With DFT-PBEsol, we obtain for TaCu3 (Fm-3m) a V/N of 13.0 Å^3/atom.

With DFT-r2SCAN, we obtain for Cs5AuO2Se (P4/mmm, tetragonal) a V/N of 37.8 Å^3/atom.